Computed values

HSE06 hybrid DFT gives Ba4AsTe2Br (I4/mmm) (at the lattice parameters of Ba4SbTe2Br) a calculated lowest direct band-gap energy E_dir of 1.610 eV, a G_VRH of 15.40 GPa, an isotropic Young's modulus in the Voigt–Reuss–Hill (VRH) scheme of 38.00 GPa, an elastic stiffness coefficient c11 of 55.58 GPa, an elastic stiffness coefficient c12 of 8.82 GPa and an elastic stiffness coefficient c13 of 10.10 GPa.